DFT results

* short-circuited W(110)/ZrO2(001)/W(110) capacitor with a polar Pca2_1 film, 8 cation planes thick, bcc W strained to fit the film, abrupt single-domain model, polarization counted from cubic fluorite, with 1/2 O added and 1/2 H added for each outermost cation at its top interface, polarized away from the top interface, at the interface that the polarization points away from: r2SCAN+rVV10 (remark: not checked against measurements) greatest height of the film's O beyond its outermost cations 1.85 Å